Simulation summary

| compound | symmetry | system | theory | remark | result |
|---|---|---|---|---|---|
| rhombohedral ordered Ba$_{0.5}$Sr$_{0.25}$Ca$_{0.25}$ | R3m, no. 160 | - | TASK | - | mean density of states in a window of roughly ±0.2 eV centred on E$_F$ 0.816 states/eV per atom; average Fermi velocity 3.039 10⁵ m/s |
| orthorhombic NbTa$_2$P (010) | Cmcm, no. 63 | thickness t = 14.4 Å | r2SCAN+SOC | - | mean density of states in a window of roughly ±0.2 eV centred on E$_F$ 0.633 states/eV per atom |
| CaYSeS | R3m | (11-20) surface, 5.9 Å film | HISS | - | mean density of states in a window of roughly ±0.2 eV centred on E$_F$ 0.357 states/eV per atom |
| tetragonal Bi$_2$SnCd (110) | I$\bar{4}$2d, no. 122 | thickness t = 9.5 Å | r2SCAN+SOC | - | mean density of states in a window of roughly ±0.2 eV centred on E$_F$ 0.122 states/eV per atom |
| ZrMgSb | - | (100)-oriented film, ~11 Å thick, indexed on the ordered crystal's axes, outermost Mg replaced by Cd | GGA-PBEsol | - | mean density of states in a window of roughly ±0.2 eV centred on E$_F$ 0.440 states/eV per atom |
| MgAgZn2 | I-4m2 | (100) surface, 6.1 Å film | r²SCAN | - | mean density of states in a window of roughly ±0.2 eV centred on E$_F$ 0.373 states/eV per atom |
| orthorhombic NiCoTi$_2$Si$_2$ (010) | Pmc2$_1$, no. 26 | thickness t = 20.7 Å | r2SCAN+rVV10 | - | mean density of states in a window of roughly ±0.2 eV centred on E$_F$ 0.739 states/eV per atom |
| Zr2InAl | P4/mmm | (110) surface, 8.6 Å film | TASK | - | mean density of states in a window of roughly ±0.2 eV centred on E$_F$ 0.730 states/eV per atom |
| tetragonal Au$_2$RhSc (100) | I$\bar{4}$m2, no. 119 | thickness t = 4.0 Å | r²SCAN | doubtful | mean density of states in a window of roughly ±0.2 eV centred on E$_F$ 0.439 states/eV per atom |
| monoclinic RuTi$_3$Zr$_2$N$_6$ (010) | C2/m, no. 12 | thickness t = 9.2 Å | GGA-PBEsol | - | mean density of states in a window of roughly ±0.2 eV centred on E$_F$ 0.697 states/eV per atom |
| tetragonal Ir$_2$Zr (001) | I4$_1$/amd, no. 141 | thickness t = 12.3 Å | r2SCAN+SOC | - | mean density of states in a window of roughly ±0.2 eV centred on E$_F$ 0.772 states/eV per atom |
| orthorhombic ZnZr$_3$O | Cmcm, no. 63 | - | LDA | - | mean density of states in a window of roughly ±0.2 eV centred on E$_F$ 0.740 states/eV per atom |
| cubic Zn$_2$PtCo (110) | Fm$\bar{3}$m, no. 225 | thickness t = 6.2 Å | HSE03 | - | mean density of states in a window of roughly ±0.2 eV centred on E$_F$ 0.319 states/eV per atom; maximum local spin moment 1.954 Bohr magnetons |
| rhombohedral NiTaSi (10$\bar{1}$1) | R$\bar{3}$m, no. 166 | thickness t = 6.6 Å | r²SCAN | - | mean density of states in a window of roughly ±0.2 eV centred on E$_F$ 0.842 states/eV per atom |
| cubic AlCuNiTi (110) | F$\bar{4}$3m, no. 216 | thickness t = 6.2 Å | LDA | - | mean density of states in a window of roughly ±0.2 eV centred on E$_F$ 0.882 states/eV per atom |
| tetragonal GaAuZr$_4$ (101) | P4/mcc, no. 124 | thickness t = 8.4 Å | GGA-PBEsol | - | mean density of states in a window of roughly ±0.2 eV centred on E$_F$ 1.070 states/eV per atom |
| tetragonal Ni$_5$Fe (110) | P4/mmm, no. 123 | thickness t = 6.9 Å | SOGGA | - | mean density of states in a window of roughly ±0.2 eV centred on E$_F$ 1.435 states/eV per atom; spin polarization P close to the Fermi level -77.06 %; maximum local spin moment 3.033 Bohr magnetons |
| tetragonal BiPd$_5$Se$_2$ | I4/mmm, no. 139 | two-dimensional crystal, 3L | HSE06+D3(BJ) | - | mean density of states in a window of roughly ±0.2 eV centred on E$_F$ 0.397 states/eV per atom |
| tetragonal AgAuMn (110) | I4mm, no. 107 | thickness t = 11.7 Å | HSE | - | mean density of states in a window of roughly ±0.2 eV centred on E$_F$ 0.305 states/eV per atom; maximum local spin moment 4.538 Bohr magnetons |
| trigonal BiInAuNi$_3$ (11$\bar{2}$0) | P3m1, no. 156 | thickness t = 4.4 Å | AM05 | - | mean density of states in a window of roughly ±0.2 eV centred on E$_F$ 0.920 states/eV per atom |
| tetragonal Mo$_2$WTa$_3$ (110) | P4/mmm, no. 123 | thickness t = 9.0 Å | HISS | - | mean density of states in a window of roughly ±0.2 eV centred on E$_F$ 0.609 states/eV per atom |
| tetragonal MoV (110) | P4/nmm, no. 129 | thickness t = 10.8 Å | r2SCAN+D3(BJ)+SOC | - | mean density of states in a window of roughly ±0.2 eV centred on E$_F$ 0.866 states/eV per atom |
| rhombohedral SnInSb (11$\bar{2}$0) | R3m, no. 160 | thickness t = 6.3 Å | LDA | - | mean density of states in a window of roughly ±0.2 eV centred on E$_F$ 0.189 states/eV per atom |
| L12 PtNi3 | Pm-3m | - | r²SCAN | - | mean density of states in a window of roughly ±0.2 eV centred on E$_F$ 1.227 states/eV per atom; average Fermi velocity 2.989 10⁵ m/s; spin polarization P close to the Fermi level -74.65 %; maximum local spin moment 0.879 Bohr magnetons; orbital moment of the most magnetic element 0.035 Bohr magnetons |
| tetragonal AlIn$_8$ (100) | I4/mmm, no. 139 | thickness t = 20.3 Å | r2SCAN+D4+SOC | - | mean density of states in a window of roughly ±0.2 eV centred on E$_F$ 0.442 states/eV per atom |
| tetragonal BiRuSc$_2$ (110) | P4/mmm, no. 123 | thickness t = 9.2 Å | LDA | doubtful | mean density of states in a window of roughly ±0.2 eV centred on E$_F$ 0.817 states/eV per atom |
| tetragonal Ni$_2$PtFe (100) | I4/mmm, no. 139 | thickness t = 5.5 Å | GGA-PBEsol | - | mean density of states in a window of roughly ±0.2 eV centred on E$_F$ 1.129 states/eV per atom; spin polarization P close to the Fermi level -59.05 %; maximum local spin moment 3.138 Bohr magnetons |
| orthorhombic CuPtLa$_2$Ge$_4$ | Amm2, no. 38 | - | r²SCAN | - | mean density of states in a window of roughly ±0.2 eV centred on E$_F$ 0.322 states/eV per atom |
| tetragonal Rh$_2$PrSi$_2$ (100) | I4/mmm, no. 139 | thickness t = 6.1 Å | PBEsol+U | - | mean density of states in a window of roughly ±0.2 eV centred on E$_F$ 0.659 states/eV per atom; spin polarization P close to the Fermi level 7.23 %; maximum local spin moment 1.963 Bohr magnetons |
| PtAu4 | I4/m | (101) surface, 3.4 Å film | r2SCAN+SOC | doubtful | mean density of states in a window of roughly ±0.2 eV centred on E$_F$ 0.391 states/eV per atom |
| ScZrRuGa | P4mm | (110) surface, 6.9 Å film | rev-vdW-DF2 | - | mean density of states in a window of roughly ±0.2 eV centred on E$_F$ 0.845 states/eV per atom |
| RhCoP | P4/nmm | - | LDA | - | mean density of states in a window of roughly ±0.2 eV centred on E$_F$ 0.795 states/eV per atom |